r2SCAN+rVV10 gives the reaction Hf(OtBu)4 → C16H35HfO4* + H* (by C-H scission; Hf(OtBu)4 = tetrakis(tert-butoxo)hafnium) at a full inhibitor layer of acetylacetone (enol) (bound by Hacac → C5H7O2* + ½ H2; 2.7 per nm²) on clean Cu(111) surface (supercell area of 1.48 nm²) (remark: the inhibitors move aside, over an unknown barrier) an interatomic distance between the reacting carbon and hydrogen atoms at the transition state of 1.74 Å, an interatomic distance between the reacting hydrogen and copper atoms at the transition state of 1.89 Å and an interatomic distance between the reacting carbon and copper atoms at the transition state of 2.14 Å.